| Compound | Space group | Case | Method | Remark | Formation energy E_f [eV] |
|---|---|---|---|---|---|
| AlBN2 | Cm | neutral B self-interstitial, 32-atom cell, from the pure elements | r2SCAN | doubtful: it includes the strain energy of another functional's geometry | 3.4 |
| M'-type yttrium tantalate | - | neutral Ta on the Y site, 24-atom cell, from the pure elements | PBE | doubtful | 5.8 |
| InSbSeTe2 | R3m | neutral Te on the In site, 35-atom cell, from the pure elements | LDA | doubtful: it includes the strain energy of another functional's geometry | 1.2 |
| InGaAlSb2As | Pm | neutral As-on-Sb antisite (site 2 of 4), 24-atom cell, from the pure elements | r2SCAN | - | -0.5 |
| GeSb2S2Te2 | R3m | neutral S monovacancy (6-fold site), 28-atom cell, from the pure elements | LDA | doubtful: it includes the strain energy of another functional's geometry | 2.0 |
| HfTi2VO8 | P2/m | neutral Li interstitial, 24-atom cell, from the pure elements | WC | doubtful: it includes the strain energy of another functional's geometry | -2.2 |
| spinel trinickel tetrasulfide | - | neutral Ni monovacancy (6-fold site), 28-atom cell, Ni-rich | optB86b-vdW | doubtful: it includes the strain energy of another functional's geometry | 2.2 |
| hexagonal RbMgF3 | P63/mmc | neutral Rb vacancy (site 1 of 2), 30-atom cell, from the pure elements | PBEsol | - | 6.6 |
| niobium phosphide | I41md | neutral P monovacancy, 36-atom cell, P-rich | r2SCAN | doubtful | 4.2 |
| MgSc | R-3m | neutral Mg monovacancy, 32-atom cell, Sc-rich | PET-OMat-S (machine-learned potential) | - | 1.4 |
| Ti2HfCN2 | P-3m1 | neutral N self-interstitial, 24-atom cell, from the pure elements | TPSS | doubtful: it includes the strain energy of another functional's geometry | 3.3 |
| CaSeO4 | I41/a | neutral O vacancy, 24-atom cell, from the pure elements | LDA | doubtful: it includes the strain energy of another functional's geometry | 1.2 |